DFT results

At the r2SCAN level, the (100) surface plane of CoPtSi₂ (space group Pmn2₁) (8.6 Å thin film) shows a N(E) within ~0.2 eV of EF of 0.473 states/eV per atom.